First-principles data

amorphous SiO2 with 4.1 OH per nm², N atom (bonded to 2 C and Zr, and to Si of the surface) of intact adsorbed Zr(NMe2)4, coverage 0.69 per nm²
functional: r2SCAN+rVV10
remark: one small patch, and a learned potential made the glass; the surface is metastable, as it has a lower form; at best metastable, as a reacted form is lower
nitrogen–carbon bond length: 1.47 Å
nitrogen–zirconium bond length: 2.32 Å
adsorbate–surface N–Si bond length: 1.93 Å
height above the topmost non-hydrogen atom of the adsorbate-free surface: 0.5 Å

wurtzite Al0.67Sc0.33N with 8.33% Ga on the cation sublattice, (0001) thin film, +1% epitaxial strain, one Al28Sc16Ga4N48 SQS supercell, lowest unconstrained path found for ferroelectric switching of 48 f.u.
functional: DFT (LDA)
remark: not checked against measurements
transition-state energy for polarization switching, relative to the initial polar state: 56.8 meV per formula unit

In2O3 (amorphous), O atom (bonded to 4 In; 3.19 Å from the defect) at an O vacancy (charge 0; the missing O was bonded to 4 In; nearest metals In at 1.8 Å, In at 2.2 Å, In at 2.9 Å, In at 3.0 Å and In at 3.1 Å)
functional: DFT-r2SCAN
remark: such values missed their lab check; a learned potential made the glass; it may ionize in a larger cell; includes a lasting rearrangement of the glass; the sign means little, as η is near 1
oxygen-17 quadrupolar coupling C_Q: -1.83 MHz
electric field gradient asymmetry parameter: 0.97

amorphous oxide with a metal composition of In:Ga:Zn = 2:1:1, O atom (neighbours Ga at 1.84 Å (which has 3 O), In at 2.13 Å (6 O), In at 2.15 Å (6 O); 3.07 Å from the defect) at an O vacancy (charge 0; the missing O was bonded to 1 In, 1 Ga and 1 Zn; nearest metals Zn at 1.5 Å, Ga at 1.7 Å, In at 2.1 Å, Ga at 2.9 Å and Zn at 3.5 Å)
functional: LAK on r2SCAN geometries
remark: such values missed their lab check; a learned potential made the glass; the sign means little, as η is near 1
oxygen-17 quadrupolar coupling C_Q: -3.36 MHz
electric field gradient asymmetry parameter: 0.95

an isolated pair of neutral Mn and I atoms, lowest electronic state found, relative to the separate atoms
functional: scalar-relativistic CCSD(T)
remark: not checked against measurements
V(r = 2.2 Å): -1.268 eV

wurtzite GaN with Hf on 6.25% of the cation sites and compensating vacancies on 2.08% of the cation sites, stress-free, one quasi-random Ga44Hf3N48 cell
functional: DFT-HSE06
remark: the same calculation in r2SCAN+rVV10 missed its lab check
high-frequency relative permittivity ε∞ perpendicular to c: 5.18
optical dielectric constant along the c-axis: 5.32

clean Si(001)-2×1, band of the antisymmetric Si-C stretch of C bonded to four Si (mixed with the motion of the slab's own bonds; twist of SiH2 bonded to C and Si; one mode per cell) at the reacting site after the step Si2H6(g) → Si2H5* + H* (at the two atoms of one dimer (bare Si and bare C)), 2.4 nm² cell
functional: DFT-PBEsol
remark: the product may have lower forms; less sure, as it couples to atoms that were held
harmonic frequency: 610 cm⁻¹

CCH2CH2C* + O* -> CCH2CHC* + OH* on Ir (211)
functional: harmonic transition-state theory on r2SCAN+rVV10//rev-vdW-DF2
remark: the same calculation in rev-vdW-DF2 missed its lab check on barriers
common logarithm of the rate constant of the forward reaction in s⁻¹ per site, at 200 °C and unit coverages: -0.2
common logarithm of the rate constant of the forward reaction in s⁻¹ per site, at 300 °C and unit coverages: 2.2
common logarithm of the rate constant of the forward reaction in s⁻¹ per site, at 400 °C and unit coverages: 3.8
common logarithm of the rate constant of the back reaction in s⁻¹ per site, at 300 °C and unit coverages: 3.0